Ti3Nb3C4 (P3m1) / DFT-r2SCAN / density of states within about 0.2 eV of the Fermi level: 0.652 states/eV per atom